Computed values

Calculations on a C vacancy paired with a H interstitial in cubic diamond (carbon) (charge -1, C3v symmetry, local vibrational mode: the highest of 2, mainly a stretch of C-H) with r2SCAN meta-GGA yield a share of the mode's kinetic energy (on the defect's H) of 0.93, a share of the mode's kinetic energy (on a C 1.07 Å from the defect's H) of 0.07 and an angle of the motion from a ⟨111⟩ direction (for the defect's H) of 0 degrees.

With PBE0-D3(BJ), we obtain for gaseous SnCl3 a Sn-Cl distance (centre to ligand) of 2.331 Å, an intrinsic atomic orbital charge on the central Sn of 1.00 e and a Bader charge on the central Sn of 1.58 e.

Calculations on O-site C paired with O-site N in m-hafnia (charge +2, spin 1/2, on the O site with 3 Hf at a mean 2.08 Å and the O site with 3 Hf at a mean 2.08 Å, about C1 symmetry, nucleus: Hf with 6 O at 2.03 to 2.21 Å and 1 N at 2.37 Å, 3.5 Å from the atom with the most spin) with DD-PBE0 on HSE06 geometries yield a net spin on the atom (in its Voronoi cell) of 0.018 electrons.

Calculations on a Ga atom (bonded to 5 O; to 4 O without the defect; 3.84 Å from the defect) at interstitial H (charge -1; as H on metal; nearest metals In at 1.8 Å, In at 2.1 Å, In at 2.8 Å, In at 2.8 Å and In at 2.8 Å) in amorphous In-Ga-Zn oxide (In:Ga:Zn = 10:1:1) with r2SCAN meta-GGA (remark: not checked against measurements; a learned potential made the glass; usually not the lowest form at this charge; without the cell's charged background, about 0.2 eV higher per unit of positive charge; with the core hole its sign may differ) yield an initial-state Ga 1s binding-energy shift (relative to its element's mean in the defect-free film) of -0.27 eV and an initial-state Ga 1s binding-energy shift (relative to the same atom without the defect) of -0.30 eV.

Calculations on the reaction Mo(CH3)I3* → MoI3* + CH3* on Mo(110) with harmonic transition-state theory on rev-vdW-DF2 (remark: this method missed its lab check on barriers; DFT didn't follow the whole path; the saddle is mainly another motion than the bond's breaking; further bonds break past the saddle) yield a log10 of the forward rate constant in s⁻¹ (200 °C) of 6.6, a log10 of the forward rate constant in s⁻¹ (300 °C) of 7.6 and a log10 of the forward rate constant in s⁻¹ (400 °C) of 8.3.

Calculations on Al/Ni-terminated Cmmm Ni5Al3(110) with a flat, clean surface (primitive surface cell, with the a axis shorter than b) with PBEsol + Boltzmann transport (remark: the same calculation in r2SCAN missed its lab check on pure metals) yield a diffuseness 1 - p of electron scattering (share of drift momentum lost, 0 if specular) of 0.899, an added resistivity times thickness per surface of a thick film (averaged over current directions) of 20.93 μΩ cm nm, an added resistivity times thickness per surface of a thick film (current along [001]) of 15.90 μΩ cm nm, an added resistivity times thickness per surface of a thick film (current along [1-10]) of 26.03 μΩ cm nm, a diffuseness 1 - p of electron scattering (share of drift momentum lost, 0 if specular) (before relaxation) of 0.874 and an added resistivity times thickness per surface of a thick film (if it were fully diffuse) of 23.28 μΩ cm nm.

With HSE06 on r2SCAN geometries, we obtain for a Zn atom (neighbours O at 1.89, 1.92 and 1.92 Å; nearest metal Zn at 3.06 Å; 2.65 Å from the defect) at an O vacancy (charge +2; the missing O was bonded to 1 In and 3 Zn; nearest metals In at 2.3 Å, Zn at 2.4 Å, Zn at 2.5 Å, Zn at 2.7 Å and Zn at 3.3 Å) in In-Zn-O in the amorphous phase (In:Zn at. ratio 1:2) (remark: such values missed their lab check; a learned potential made the glass) a quadrupole coupling C_Q of ⁶⁷Zn of 55.7 MHz and a field-gradient asymmetry η of 0.05.

With transition-state theory on r2SCAN+rVV10, we obtain for dicarbonyl(cyclopentadienyl)(ethyl)ruthenium adsorbed on a full inhibitor layer of acetylacetone (enol) (bound by Hacac → C5H7O2* + ½ H2; 2.5 per nm²), less one molecule per cell, on clean (0001) surface of ruthenium (A = 1.57 nm², P = 10 Pa) (remark: not checked against measurements; it binds more strongly between the inhibitors; rates may be too high at low temperature; with estimated vibrations) a log10 of the equilibrium fractional coverage by the intact molecule, ignoring reactions (250 °C) of -6.0.

With r2SCAN molecular dynamics, we obtain for the recoil ejection of Al from the surface of bare α-Al2O3(0001) (T = 0 K, cell area A = 1.37 nm², E<sub>recoil</sub> = 25.2 eV, outward and ⊥ surface, Al bound to 6 substrate O atoms, height −1.01 Å relative to the topmost atom, single trajectory) a kinetic energy of the Al along the normal (at 89.08 fs) of 2.17 eV.

With r2SCAN-D4//rev-vdW-DF2, we obtain for solid Li8(OtBu)8 (molecular crystal, space group I-4, Z = 1 in the primitive cell) (remark: the same calculation in rev-vdW-DF2 missed its lab check on differences between like compounds; melting and decomposition are ignored; this method overstates metal-organics' vapor pressures, on average over tenfold; the crystal's structure is less sure, from a coarse mesh) a log10 of the vapor pressure in Pa (25 °C) of -6.3, a log10 of the vapor pressure in Pa (200 °C) of 3.2, a log10 of the vapor pressure in Pa (250 °C) of 4.7, a log10 of the vapor pressure in Pa (300 °C) of 6.0 and a sublimation temperature at a vapor pressure of 1 Torr of 444 K.

Calculations on hcp-Os symmetric tilt GB, GB plane (11-22), tilt axis [1-100] with r2SCAN meta-GGA (remark: not checked against measurements) yield a work of separation of 7.27 J/m².

Calculations on an isolated neutral He–Lu atom pair (lowest potential curve found, separated-atom asymptote set to zero) with scalar-relativistic LDA (remark: not checked against measurements) yield an interaction energy (2.4 Å apart) of 0.113 eV, an interaction energy (2.6 Å apart) of 0.065 eV, an interaction energy (2.8 Å apart) of 0.032 eV, an interaction energy (3 Å apart) of 0.010 eV and an interaction energy (3.25 Å apart) of -0.006 eV.

With HSE06 on r2SCAN geometries, we obtain for a Ga atom (bonded to 4 O; 2.95 Å from the defect) at an O vacancy (charge 0; the missing O was bonded to 3 In and 1 Zn; nearest metals In at 1.3 Å, In at 2.1 Å, Zn at 2.2 Å, In at 2.9 Å and Ga at 3.0 Å) in amorphous InGaZnO<sub>4</sub> (remark: such values missed their lab check; a learned potential made the glass) a quadrupole coupling C_Q of ⁷¹Ga of -14.5 MHz.

With ωB97M-V//ωB97X-D3(BJ), we obtain for the dipolar dissociation (DD) channel e⁻ + PtBr<sub>2</sub>(CO)<sub>2</sub> → Br⁻ + [PtBr(CO)<sub>2</sub>]⁺ + e⁻ (gas phase) (remark: not checked against measurements) a thermochemical threshold energy at 0 K of 7.88 eV.

Calculations on an F atom (bonded to Ti of the surface; one of 3 alike) of reacted hexafluorobutadiene (split into C4F3 (on Si and Ti) and 3 × F (on Ti)) on bare C54-TiSi2(001) (coverage 0.64 per nm²) with r2SCAN+rVV10 (remark: the thin slab distorts; the surface is metastable, as it has a lower form; other products may be lower) yield a bond length F-Ti (to the surface) of 1.81 Å and a height above the adsorbate-free surface's top heavy atom of 1.9 Å.

Calculations on a surface N atom (bonded to 2 H, and to O of the adsorbate; 1.1 Å above the adsorbate-free surface's top heavy atom) beside reacted O3 (split into O2 (on Si) and H2NO (with NH2 from the slab, with no bond to the surface)) on (0001) face of beta-Si<sub>3</sub>N<sub>4</sub> bearing 6.0 NH<sub>2</sub> and 6.0 NH species per square nanometre (adsorption density 0.67 nm⁻²) with HSE06 ΔSCF on r2SCAN+rVV10 geometries (remark: its lab check passed, but had no case like this; other products may be lower; less sure, as electrons probably drifted into a level that the hole pulls down) yield a core-level N 1s binding energy (from the vacuum level of the adsorbate-free surface, calibrated to one measured line) of 405.21 eV and a core-level N 1s binding-energy shift (relative to the substrate's own line) of 4.78 eV.

Calculations on a free-standing (110) film of 16 cation layers cut from zinc blende (F-43m) AlN (Miller indices referred to a 4.4 × 4.4 × 4.4 Å cell, clean surface) with r2SCAN+rVV10 (remark: not checked against measurements) yield a mean bond length of N bound to 3 cations (at the surface) of 1.81 Å and a mean Bader charge of N bound to 3 cations (at the surface) of -2.34 e.

With r2SCAN meta-GGA, we obtain for N on Si's site next to a vacancy of Si in diamond cubic Si (Fd-3m) (net spin 1 μB at charge 0 and 0 μB at charge -1) (remark: the spin is unsure; other motions may carry the capture; such barriers missed their lab check, and real ones can be far lower) a Marcus capture barrier (hole capture at charge -1) of 0.13 eV.

Calculations on the reaction HfCp(NMe2)3 → C11H22HfN3* + H* (by C-H scission; HfCp(NMe2)3 = (cyclopentadienyl)tris(dimethylamido)hafnium) at a full inhibitor layer of acetic acid (bound by AcOH → C2H3O2* + ½ H2; 7.4 per nm²), less one molecule per cell, on clean (110) surface of tungsten (A = 1.48 nm², P = 10 Pa) with transition-state theory on rev-vdW-DF2//r2SCAN+rVV10 (remark: not checked against measurements; a product has no bond to the surface, and might desorb; with estimated vibrations) yield a log10 of the reverse rate constant in s⁻¹ (250 °C) of -1.4.

Calculations on a shorted capacitor of wurtzite AlN (0001) between Cr(110) electrodes (8 cation planes thick, bcc Cr strained to fit the film, abrupt single-domain model) with r2SCAN+rVV10 (remark: the same calculation in HSE06 missed its lab check) yield an electron barrier (interface that the polarization points away from) of 2.15 eV, an electron barrier (interface that the polarization points toward) of 2.97 eV, a hole barrier (interface that the polarization points away from) of 2.80 eV and a hole barrier (interface that the polarization points toward) of 1.98 eV.

Calculations on the gas-phase dissociation GeOI2 → GeI2 + O with PBE0-D3(BJ)//ωB97X-D3(BJ) (remark: not checked against measurements) yield a bond dissociation energy at 0 K of 3.41 eV.

Calculations on interstitial Mo in WSi2 (I4/mmm) with RPBE on r2SCAN geometries (remark: not checked against measurements; may not be converged with the cell's size) yield a solution energy (against bulk Mo) of 7.64 eV.

With ωB97M-V/SMD//B3LYP-D4, we obtain for the aqueous cleavage of the Si-Si bond of Si(SiH3)(OH)2-SiH3 (a cluster model of silicon) by HF with H3O⁺ (3 further explicit waters, etchant at 1 mol/L, its parts already together, associative path) (remark: this method missed its lab check) a gas-phase electronic part of the Gibbs energy barrier at 25 °C of 119.2 kJ/mol, a continuum solvation part of the Gibbs energy barrier at 25 °C of -103.8 kJ/mol, a zero-point part of the Gibbs energy barrier at 25 °C of 17.3 kJ/mol, a thermal enthalpy part of the Gibbs energy barrier at 25 °C of -1.3 kJ/mol and an entropic (-TΔS) part of the Gibbs energy barrier at 25 °C of 56.2 kJ/mol.

Calculations on AlH<sub>2</sub>(CH<sub>3</sub>)(ads) → AlH<sub>2</sub>(ads) + CH<sub>3</sub>(ads) on mixed-terminated (Al/Ir) IrAl(110) with harmonic transition-state theory on rev-vdW-DF2 (remark: this method missed its lab check on barriers; a bond is so stretched that an adsorbate may be little more than its pieces; the barrier may be far too high, as the path may not begin at the reactant's lowest pose) yield a log10 of the forward rate constant in s⁻¹ (200 °C) of -2.8, a log10 of the forward rate constant in s⁻¹ (300 °C) of -0.3, a log10 of the forward rate constant in s⁻¹ (400 °C) of 1.5 and a log10 of the backward rate constant in s⁻¹ (300 °C, per site at unit coverages) of 6.0.

Calculations on the reaction Cl(g) + H* → HCl(g) (abstraction by a radical) at a surface Si atom on H/Si(001)-(2×1) (surface cell area 2.36 nm²) with HSE06-D3(BJ)//r2SCAN+rVV10 (remark: r2SCAN+rVV10 missed its lab check on barriers; no saddle was found; the barrier from the intact adsorbed state is unknown; the path is probably at a poor site) yield an overall barrier (largest rise from any state to a later one, desorption included) of 0.27 eV.

Calculations on the aqueous cleavage of the Si-Si bond of Si(SiH3)(CH3)(OH)-SiH3 (a cluster model of silicon with carbon) by F⁻ (3 extra explicit H2O, [etchant] = 1 M, associative pathway) with DLPNO-CCSD(T)/CBS//B3LYP-D4 plus ωB97M-V/SMD solvation (remark: this method missed its lab check) yield a Gibbs energy barrier at 25 °C (largest rise from the reactants or any minimum reached first) of 65.6 kJ/mol and a log10 of the Eyring rate per bond in s⁻¹ (25 °C, 1 mol/L of etchant) of 1.3.

Calculations on wurtzite Al0.75Sc0.25N with Mg on 8.33% of the cation sites and Hf on 8.33% of the cation sites (stress-free, one quasi-random Al28Sc12Hf4Mg4N48 cell, single domain) with DFT-LDA (remark: the same calculation in r2SCAN+rVV10 missed its lab check) yield a piezoelectric constant d33 of 49.5 pm/V, a piezoelectric constant d31 of -17.4 pm/V, a piezoelectric constant d15 of -2.5 pm/V and a piezoelectric constant d33,f of a clamped film (along c) of 19.43 pm/V.

With RPBE//rev-vdW-DF2, we obtain for the reaction CH2CH* → CH2* + CH* on Cu(111) (remark: not checked against measurements) a reaction energy (each species adsorbed separately) of 1.53 eV.

Calculations on (tert-butylimido)tris(dimethylamido)tantalum adsorbed on a full inhibitor layer of (dimethylamino)trimethylsilane (bound by SiMe3(NMe2) + H* → SiC3H9* + C2H7N; 0.7 per nm²) on methyl-functionalized amorphous SiO<sub>2</sub> (model of SiOCH) with 2.8 Si-CH<sub>3</sub>/nm² and 1.4 OH/nm² (A = 1.45 nm², P = 10 Pa) with transition-state theory on HSE06-D3(BJ)//r2SCAN+rVV10 (remark: not checked against measurements; one patch of a glass that a learned potential made; the slab may have a lower form; with estimated vibrations) yield a log10 of the equilibrium fractional coverage by the intact molecule, ignoring reactions (250 °C) of -6.3.

Calculations on one H2O molecule in a-Si<sub>2</sub>N<sub>2</sub>O with rev-vdW-DF2 on r2SCAN+rVV10 geometries (remark: not checked against measurements; a learned potential made the glass; for the intact gas, which may also react with the glass) yield a solution energy at the lowest site (from the free gas, negative if bound, median over 5 cells) of -0.58 eV.

Calculations on the reaction Si-O + H2O → Si-OH + H-O of one molecule with one Si-O bond in a-Y<sub>2</sub>Si<sub>2</sub>O<sub>7</sub> (averaged over 3 representative bonds) with PBE0-D3(BJ) on r2SCAN+rVV10 geometries (remark: the same calculation in r2SCAN+rVV10 missed its lab check on reaction energies; a learned potential made the glass; the search is unsure in glasses with a metal; many such bonds gave no path; at some sites the attacked bond doesn't fully break) yield a reaction energy (from the free gas and the empty glass, negative if favourable) of 0.73 eV.

With detailed balance with unit sticking on r2SCAN+rVV10//rev-vdW-DF2, we obtain for CH<sub>3</sub>CH(CH<sub>3</sub>)NCCH<sub>2</sub> on the Al/Ni-terminated (110) surface of NiAl (remark: the same calculation in rev-vdW-DF2 missed its lab check on binding energies) a log10 of the desorption rate constant in s⁻¹ (200 °C) of -2.8, a log10 of the desorption rate constant in s⁻¹ (300 °C) of 1.0 and a log10 of the desorption rate constant in s⁻¹ (400 °C) of 3.7.